With r²SCAN, we obtain for interstitial H in the Al2O3/Si(001) interface region (0.8 Å into the Si from interface 1, the upper (001) face of Si against Al2O3, bonded to 1 O at charge +1, bonded to 1 Si at charge -1, Fermi level at the VBM of Si, against H2 molecules) (remark: one site in one model; its depth differs with its charge; not checked against measurements) a formation energy of the defect with charge q = +1 of 0.00 eV.

Calculations on the net deposition reaction 3HfF4(g) + 6N2H4(g) = Hf3N4(s) + 2N2(g) + 4NH3(g) + 12HF(g) with rev-vdW-DF2 (remark: this method missed its lab check, putting depositions too far uphill) yield a ZPE-uncorrected reaction energy (electronic energies only) of 2.53 eV, a free energy change of the reaction at 200 °C, 1 bar of each gas of -3.56 eV, a free energy change of the reaction at 300 °C, 1 bar of each gas of -4.66 eV and a free energy change of the reaction at 400 °C, 1 bar of each gas of -5.77 eV.

With LAK on r2SCAN geometries, we obtain for a Ga atom (bonded to 5 O; 2.32 Å from the defect) at interstitial H (charge -1; as a hydroxyl; nearest metals Ga at 2.3 Å, Zn at 2.4 Å, In at 2.7 Å, Zn at 2.8 Å and In at 2.9 Å) in amorphous phase of In-Ga-Zn-O with 5:1:3 cation stoichiometry (remark: such values missed their lab check; a learned potential made the glass; it may ionize in a larger cell; metals trap two of the electrons, and in HSE06 such forms are almost never as stable as charge +1; includes a lasting rearrangement of the glass) a ⁷¹Ga quadrupole coupling constant (C_Q) of -18.7 MHz.

Calculations on Pd on Sn's site in rutile SnO2 (P42/mnm) (charge +1, spin 1/2, about C2v symmetry, nucleus: O with 1 Pd at 1.95 Å and 2 Sn at 2.27 Å, with the most spin) with r2SCAN on HSE06 geometries (remark: in a test radical the isotropic part was over 25% off the all-electron value) yield an isotropic ¹⁷O hyperfine constant A_iso of -55.2 MHz and a uniaxial hyperfine constant b of the oxygen-17 nucleus (A∥ = a + 2b) of -68.9 MHz.

Calculations on Na on Al's site in alpha-Al2O3 (R-3c) (charge +1, spin 3/2, about C3 symmetry, nucleus: Al with 6 O at 1.85 to 1.97 Å, 2.92 Å from the atom with the most spin, mean of 3 alike) with DD-PBE0 on HSE06 geometries (remark: the ground state is unsure) yield an aluminum-27 nuclear quadrupole coupling eQV_zz/h of 1.22 MHz and a Voronoi spin population of the atom of -0.003 electrons.

With rev-vdW-DF2, we obtain for the sublimation Ag4(C10H17N2)4(s) → Ag4(C10H17N2)4(g) (C10H17N2 has SMILES CC1(C)CC2CC(C)(C)[N-]C2=N1) (molecular crystal, space group Fddd, 2 formula units per primitive cell, an ordered model of a disordered crystal) (remark: this method missed its lab check on differences between like compounds; probably too high, as the crystal has no thermal expansion or disorder) a molar entropy of sublimation at T = 298 K and p = 1 bar of 307 J/(mol K).

With r2SCAN on r2SCAN+rVV10 geometries, we obtain for 2H-MoTe2 (P63/mmc) substitutionally doped with phosphorus to 2.6×10²⁰ cm⁻³ (1% of the tellurium sites) (layered bulk, periodic dopants (q = 0), undoped r2SCAN+rVV10 cell, w/o SOC) (remark: not checked against measurements; one dopant per cell can't show mixed charge states) a number of free carriers per dopant atom in the host bands of 0.00.

Calculations on InN (P63mc) (wurtzite structure, in shear on (0001) along [1-100], other stresses relaxed) with r²SCAN yield an effective elastic constant of the slowest sound wave at shear strain γ = 28% of 12.5 GPa.

With optB88-vdW//rev-vdW-DF2, we obtain for the reaction Cu(iPr-amd)* + H* → Cu* + HiPr-amd* on Al/Cu-terminated θ-CuAl2(101) (HiPr-amd: N,N'-diisopropylacetamidine, iPr-amd: N,N'-diisopropylacetamidinate) (remark: this method puts whole depositions too far uphill) a reaction energy E_rxn, non-interacting separate adsorbates of 0.41 eV.

With HSE06 on r2SCAN geometries, we obtain for an O atom (bonded to 2 In and 2 Zn; 3.59 Å from the defect) at an O vacancy (charge +2; the missing O was bonded to 3 Zn; nearest metals Zn at 2.1 Å, Zn at 2.2 Å, Zn at 2.8 Å, Zn at 2.8 Å and Zn at 3.2 Å) in a-InZnO (In:Zn = 1:2) (remark: such values missed their lab check; a learned potential made the glass) an electric quadrupole coupling constant C_Q of the O-17 nucleus of -2.64 MHz.

Calculations on orthorhombic MgZnO2 (Pmc2₁) doped with Sn at 3.12% of the Mg sites, i.e. 6.6×10²⁰ Sn per cm³ (ordered alloy, periodic array of neutral dopants, at the undoped r2SCAN lattice, site symmetry m) with r²SCAN (remark: not checked against measurements) yield an average Sn nearest-neighbor distance of 2.257 angstrom, a shortest Sn nearest-neighbor distance of 2.129 angstrom, a longest Sn nearest-neighbor bond length of 2.626 angstrom, a Sn off-centering distance of 0.20 angstrom and a mean NN distance dNN of the replaced atom (undoped host) of 1.964 angstrom.

Calculations on thermal ALD of nickel on Ni(111) from (η3-allyl)(η5-cyclopentadienyl)nickel, then H2 (doses: 10 Pa for 2 s then 100 Pa for 10 s, with 5 s purges) with a mean-field microkinetic model on r2SCAN+rVV10//rev-vdW-DF2 (worse than guessing on published processes) (remark: this model missed its lab check; the model has no sink for the precursor's carbon, so any that stays limits growth; no sign that the precursor is stable; the window has gaps) yield an upper edge of the ALD window within the scanned range of 50 to 400 °C of 400 °C.

Calculations on the Se(Si)-Pt(Si) complex in Si-I (charge 0, spin 1, about C3v symmetry, nucleus: Si with 4 Si at 2.36 Å, 3.81 Å from the atom with the most spin, mean of 6 alike) with DD-PBE0 on HSE06 geometries (remark: the ground state is unsure; sensitive to the k-mesh; rough, as it's sensitive to the k-mesh; the isotropic part lacks core polarization) yield a ²⁹Si Fermi contact term of -19.4 MHz and a ²⁹Si dipolar hyperfine coupling T (A∥ = a_iso + 2T) of -1.83 MHz.

Calculations on the reaction GaCH3(g) + H* → GaH(CH3)* (insertion in a surface bond) at a surface Sn atom next to Ge on Ge(001)-(2×1)-H surface (2.56 nm² surface cell) with transition-state theory on r2SCAN+rVV10 (remark: not checked against measurements) yield a log₁₀ of the rate of crossing the barrier from the gas, per free site, in s⁻¹, at p = 1 Torr and T = 300 °C of 3.7, a log₁₀ of the rate of crossing the barrier from the gas, per free site, in s⁻¹, at p = 1 Torr and T = 400 °C of 3.5, a log₁₀ of the rate of crossing the barrier from the gas, per free site, in s⁻¹, at p = 1 Torr and T = 500 °C of 3.4, a log₁₀ of the first-order rate constant for reaction from the adsorbed state, in s⁻¹, at 300 °C of 10.0, a log₁₀ of the first-order rate constant for reaction from the adsorbed state, in s⁻¹, at 400 °C of 10.3 and a log₁₀ of the first-order rate constant for reaction from the adsorbed state, in s⁻¹, at 500 °C of 10.6.

Calculations on a F(O) center in cubic Sc2O3 (Ia-3) (overall spin moment 1 μB when the defect charge is 0, 0 μB when it is -1) with r2SCAN + one-dimensional multiphonon theory with HSE06 coupling (remark: one charge would lose its carrier to a band; such values missed their lab check badly, and real capture can be far faster) yield a direct multiphonon electron capture cross-section at 300 K, charge state 0 of 4.6e-20 cm².

Calculations on the etch step *NH2 + *NH → *N + NH3(g) (NH3 forming from NH2 and a neighbouring NH; once the site has reacted with 3 HF) on ZrN (100) surface, no adsorbates (1.36 nm² surface cell) with r2SCAN+rVV10 (remark: its electronic state is in doubt; the initial surface may have a lower form; the saddle covers only a later part of the step) yield a zero-point correction to the activation barrier of -0.13 eV.